At the SevenNet-l3i5 (machine-learned potential) level, Hf5Mo2 [I4/mmm] shows a lowest optical phonon at the zone centre (negative if imaginary) of 38.68 cm⁻¹.

At the PET-OMat-S (machine-learned potential) level, La2PdPtIn2N2 [#11] shows a lowest optical phonon at the zone centre (negative if imaginary) of 25.83 cm⁻¹.

At the PET-MAD-S 1.6 (machine-learned potential) level, InGa3BSb5 [#160] shows a lowest optical phonon at the zone centre (negative if imaginary) of 30.50 cm⁻¹.

At the PET-OMat-S (machine-learned potential) level, Ni2AgRu4 [#44] shows a lowest optical phonon at the zone centre (negative if imaginary) of 74.22 cm⁻¹.

According to PBEsol, Pd6In [#148] has a lowest optical phonon at the zone centre (negative if imaginary) of 46.26 cm⁻¹.

According to PBEsol, La2ZrO2 [I4/mmm] has a lowest optical phonon at the zone centre (negative if imaginary) of 62.88 cm⁻¹.

According to PBEsol, FePd4Mn4 [#12] (remark: not the ground state) has a lowest optical phonon at the zone centre (negative if imaginary) of 83.30 cm⁻¹.

At the SevenNet-0 (machine-learned potential) level, BaPt3Si [#129] shows a lowest optical phonon at the zone centre (negative if imaginary) of -43.81 cm⁻¹.

At the PET-OMAD-S (machine-learned potential) level, hcp Cd [P63/mmc] (at 1.5 GPa) shows a lowest optical phonon at the zone centre (negative if imaginary) of 38.36 cm⁻¹.

According to MACE-MPA-0 (machine-learned potential), Ag5Au3 [#10] has a lowest optical phonon at the zone centre (negative if imaginary) of 53.55 cm⁻¹.

At the PBEsol level, La2AsTe [#67] shows a lowest optical phonon at the zone centre (negative if imaginary) of 52.87 cm⁻¹.

According to HSE06, SrLaRu2Si2 [P4mm] has a lowest optical phonon at the zone centre (negative if imaginary) of 97.77 cm⁻¹.

According to LDA, SrGeS2 [#123] has a lowest optical phonon at the zone centre (negative if imaginary) of -175.2 cm⁻¹.

At the PET-OMAD-S (machine-learned potential) level, BeHgZn3S5 [#44] shows a lowest optical phonon at the zone centre (negative if imaginary) of 27.44 cm⁻¹.

According to PBEsol+D3(BJ), ordered Cs0.5Na0.5Br [#129] has a lowest optical phonon at the zone centre (negative if imaginary) of 19.52 cm⁻¹.

According to PBEsol, La2Pt5Si2 [#123] has a lowest optical phonon at the zone centre (negative if imaginary) of 63.10 cm⁻¹.

At the PET-OMat-S (machine-learned potential) level, Mn2Pt2PdNi [P4mm] shows a lowest optical phonon at the zone centre (negative if imaginary) of 63.26 cm⁻¹.

At the PET-OMat-S (machine-learned potential) level, CsRbHg2SbP [#164] shows a lowest optical phonon at the zone centre (negative if imaginary) of 17.03 cm⁻¹.

At the HSE06 level, Lu4NO3 [Pm-3m] shows a lowest optical phonon at the zone centre (negative if imaginary) of 118.4 cm⁻¹.

According to SevenNet-0 (machine-learned potential), Ba4PbO5 [#79] has a lowest optical phonon at the zone centre (negative if imaginary) of -65.53 cm⁻¹.

According to r²SCAN, CsScS2 [P63/mmc] has a lowest optical phonon at the zone centre (negative if imaginary) of 48.87 cm⁻¹.

According to PET-OMAD-S (machine-learned potential), Be3CdMg3S7 [R3m] has a lowest optical phonon at the zone centre (negative if imaginary) of 31.37 cm⁻¹.

At the MACE-MPA-0 (machine-learned potential) level, InGa4Al2N7 [#160] shows a lowest optical phonon at the zone centre (negative if imaginary) of 59.72 cm⁻¹.

At the SevenNet-l3i5 (machine-learned potential) level, Mn3CuAl4 [#47] shows a lowest optical phonon at the zone centre (negative if imaginary) of 41.81 cm⁻¹.